Computed values

## technetium–silver neutral-atom pair in isolation, unrestricted formalism, lowest electronic state obtained
scalar-relativistic r2SCAN results
net unpaired electron count at an internuclear distance of 1.4 Å: 2
net unpaired electron count at an internuclear distance of 1.5 Å: 4
net unpaired electron count at an internuclear distance of 1.6 Å: 4
net unpaired electron count at an internuclear distance of 1.8 Å: 4
net unpaired electron count at an internuclear distance of 2 Å: 4
net unpaired electron count at an internuclear distance of 2.2 Å: 4